Computed values

1. LaPtP (space group I41md, #109): r2SCAN formation energy -1.6 eV/atom
2. PtIrNi2Si2 (space group P3m1): r2SCAN formation energy -0.5 eV/atom
3. RhNiP (space group P-62m, #189): PBEsol formation energy -0.7 eV/atom
4. Be5Sc (space group P6/mmm, #191): PBEsol+SOC formation energy -0.2 eV/atom
5. In5N2PSbAs (space group Cm): PBEsol formation energy 0.1 eV/atom
6. Ti2InSb3 (space group P-4m2, #115): PBEsol formation energy -0.3 eV/atom
7. BaNiBr6 (space group R-3m): r2SCAN+rVV10 formation energy -1.3 eV/atom
8. CdAu2Al (space group Cm, #8): PBEsol formation energy -0.2 eV/atom